DFT results

Formula	Symmetry	Case	Theory	V/N [A^3/atom]
VHf2NbO8	I-4	-	r²SCAN	10.7
magnesium germanium nitride	P21/c	-1% isotropic strain within the (010) plane	revTPSS	12.2